First-principles data

PBEsol ΔSCF on r2SCAN+rVV10 geometries run on adsorbate-free Ir(111), surface Ir atom (bonded to H and 9 Ir; 0.1 Å above the adsorbate-free surface's top heavy atom) beside intact adsorbed GaMe3, coverage 0.98 per nm² (remark: its lab check passed, but had no case like this; at best metastable, as a reacted form is lower) finished: iridium 4f7/2 electron binding energy below the Fermi level after calibration against a single experimental peak = 60.54 eV, XPS chemical shift of Ir 4f7/2 from the substrate component = -0.27 eV